crystal & system & method & remark & electron work function [eV] \\
\hline
(335) NiSi$_{2}$ surface & fluorite structure, unreconstructed, vicinal to (111), terraces terminated by a complete Si-Ni-Si trilayer, third most stable edge termination in PBEsol at mid-range chemical potentials, lowest-coordinated atom 4-fold Ni, Si deficit of 1 per period relative to bulk plus terraces & LDA on rescaled PBEsol geometries & not checked against measurements & 4.69 \\